DFT results

When wurtzite GaN with B on 6.25% of the cation sites (stress-free, one quasi-random Ga45B3N48 cell) is calculated with r2SCAN+rVV10, the effective coordination number of Ga is 4.0, the d_mean(Ga), bond length is 1.940 angstrom, the effective coordination number of B is 4.0, the d_mean(B), bond length is 1.653 angstrom, the effective coordination number of N is 3.8 and the d_mean(N), bond length is 1.902 angstrom.
When the etch step *Hf + *OH + HF(g) + H2O(g) → *Hf-F + H2O(g) + H2O(g) (HF turning OH into H2O, with H2O as the proton's relay) on hydroxylated m-HfO2(-111) (2.3 terminal OH/nm², 2.3 bridging OH/nm², 2.3 H2O/nm²) (in-plane supercell area: 1.31 nm2) is calculated with r2SCAN+rVV10 (remark: not checked against measurements; a better way to the gas may need less), the desorption energy (E_des) of both product molecules is 1.96 eV.
We ran r2SCAN on the Al-rich antiphase boundary on (1 0 1) with displacement vector 1/2[1 -1 0] in L12 Al3Li and found that its largest interstitial site radius, center to nearest nucleus is 2.00 angstrom.
We ran PBEsol on wurtzite GaN with Sc on 50% of the cation sites ((0001) film at -2% biaxial strain, one quasi-random Ga24Sc24N48 cell, lowest unconstrained path found for polarization reversal in 48 formula units) (remark: not checked against measurements) and found that its polarization switching barrier is 72.9 meV per formula unit.
When an O atom (bonded to 2 In, 1 Ga and 1 Zn; 2.79 Å from the defect) at an O vacancy (charge 0; the missing O was bonded to 3 In and 1 Ga; nearest metals Ga at 1.5 Å, In at 1.8 Å, In at 2.3 Å, In at 2.8 Å and In at 3.8 Å) in In-Ga-Zn oxide (amorphous, 4:1:1 metal atomic ratio) is calculated with r2SCAN (remark: such values missed their lab check; a learned potential made the glass; the sign means little, as η is near 1), the ¹⁷O quadrupole coupling constant (C_Q) is 2.25 MHz and the EFG tensor asymmetry is 0.93.
When the gas-phase dissociation RuCp(SiH3)(CO)2 → RuCp(CO)2 + SiH3 is calculated with B2GP-PLYP-D3(BJ)//ωB97X-D3(BJ) (remark: not checked against measurements), the D_0 is 3.35 eV.
We ran LAK on r2SCAN geometries on an In atom (bonded to 6 O; 3.73 Å from the defect) at an O vacancy (charge +2; the missing O was bonded to 1 Ga and 2 Zn; nearest metals Zn at 2.0 Å, Zn at 2.0 Å, Ga at 2.6 Å, Ga at 2.9 Å and In at 3.7 Å) in InGaZnO4 in the amorphous phase (remark: such values missed their lab check, which had only other elements; a learned potential made the glass; includes a lasting rearrangement of the glass) and found that its quadrupole coupling constant C_Q of ¹¹⁵In is -304 MHz.
When AlLi2Rh [F-43m, No. 216] is calculated with r2SCAN with spin–orbit coupling + Boltzmann transport (remark: the same calculation in r2SCAN missed its lab check), the phonon-limited electrical resistivity at 295 K is 7.53 μΩ·cm, the phonon-limited electrical resistivity at 373 K is 9.89 μΩ·cm and the phonon-limited electrical resistivity at 673 K is 18.7 μΩ·cm.